HSE06+D3(BJ) predicts that AgSbSe2 [P3m1, no. 156] has a calculated smallest direct gap of 0.743 eV.
TPSS gives Co3NiTi2 [Amm2] (on the lattice of Co3NiIn2) an average DOS within approximately ±0.2 eV of the Fermi level of 1.042 states/eV per atom, a spin polarization P close to the Fermi level of -45.59 % and a largest single-site spin moment (m_max) of 1.148 μ_B.
PBE gives Hg2BaAs2 [I4/mmm, no. 139] an average DOS within approximately ±0.2 eV of the Fermi level of 0.366 states/eV per atom.
PBE gives a sheet of CdInAlTe4 an E_vac − E_CBM of 4.31 eV.
PBEsol predicts that ZrSiN2O [Cc, no. 9] has an incompressibility of 130 GPa.
PBE predicts that Pd3Rh3V2 [P63/mmc, no. 194] has a formation energy per atom of -0.26 eV atom⁻¹.
PBE+D3(BJ) predicts that Ti5AlI2 [I4/mmm] (-3% uniaxial strain along [001]) has a mean atomic volume of 20.6 Å3/atom.
MACE-MPA-0 (machine-learned potential) gives TaNbRu2Co2 [Imm2] (-1.5% uniaxial strain along [010], other dimensions held) a strain energy of 4.033 meV/atom and a uniaxial stress σ (positive in tension) of -6.183 GPa.
PBEsol predicts that Ti3SrBa2O9 [Cmmm, no. 65] (-2% biaxial strain in the (001) plane) (remark: doubtful) has a directionally averaged hole effective mass (harmonic mean) of 1.138 m₀.
PBE gives GaZn2Pd5Co2 [C2/m, no. 12] a calculated Eg sampled on the k-grid (possibly larger than the full-zone gap, set to 0 when less than 0.1 eV) of 0.00 eV.
r2SCAN gives ZrHf3Ba4S12 [P-1, no. 2] (-3% uniaxial strain along [001]) a mean atomic volume of 24.3 Å3/atom.
PBEsol predicts that Sn2Si4C5Ge [Pm] (+1% uniaxial strain along [100]) has an average DOS within approximately ±0.4 eV of the Fermi level of 0.091 states/eV per atom.